[PBE0] CuNCO (Cmcm): theoretical smallest valence-to-conduction band gap at the same k-point = 4.274 eV
[r2SCAN] ordered Ge₀.₈₇₅Si₀.₁₂₅ (Cm), +4.5% shear strain between [100] and [010]: theoretical smallest valence-to-conduction band gap at the same k-point = 0.376 eV